DFT results

At the r²SCAN-D4/SMD//B3LYP-D4 level, wet-chemical Ge-Si bond oxidation in SiGe (GeH<sub>2</sub>(SiH<sub>3</sub>)-SiH<sub>3</sub> cluster) by aqueous H<sub>2</sub>O<sub>2</sub> containing HF (1 mol dm⁻³ preassociated etchant, 3 further water molecules treated explicitly, oxidation in one elementary step) (remark: this method missed its lab check; the change with temperature is unreliable; ωB97M-V's barriers for Ge and SiGe are far above those from measured etch rates) shows a log₁₀(k<sub>TST</sub>/s⁻¹) per bond (80 °C, [preassociated etchant] = 1 M) of -1.3.